Calculated properties

- NiZnTi2O6 [#146]: PBE+U theoretical electronic band gap 2.9 eV
- Sb2S3, freestanding sheet, biaxial in-plane strain ε = +1.6%: HSE06@PBE theoretical electronic band gap 1.8 eV
- CoCrCl6, freestanding sheet, uniaxial strain ε_xx = +2%, x ∥ shortest lattice vector: DFT-PBEsol theoretical electronic band gap 1.1 eV
- Sn5SSe2Te2 [Imm2]: DFT-PBEsol theoretical electronic band gap 0.0 eV
- In2GaAlP4 [#115], biaxially strained by -0.5% in the (001) plane: DFT-PBEsol theoretical electronic band gap 1.3 eV; vs expt.: unstrained Al0.25Ga0.25In0.5P (alloy, F-43m): band gap 2.25 eV (disordered alloy, at direct-indirect crossover composition)
- CdSnN2 [#160]: MS2 theoretical electronic band gap 0.0 eV
- Hf2Mo2C3N [#160]: DFT-PBEsol theoretical electronic band gap 0.0 eV
- InAlN2 [#156]: HSE06@PBE theoretical electronic band gap 2.1 eV; vs expt.: Al0.5In0.5N (alloy, wurtzite, P63mc): optical gap 2.56 eV (film, sputtered on sapphire, degenerate n-type 10^20-10^21 cm-3, Burstein-Moss shifted)
- InSn [#166]: revPBE theoretical electronic band gap 0.0 eV; vs expt.: InSn (phase not stated): band gap 0 eV (a metal, no gap)
- Bi4SSe2Te3, sheet: HSE06@PBE theoretical electronic band gap 1.3 eV
- InScO3 [#155]: mBJ theoretical electronic band gap 4.8 eV
- Ge3Si5C4 [#6], biaxially strained by -2.4% in the (100) plane: DFT-PBE theoretical electronic band gap 0.0 eV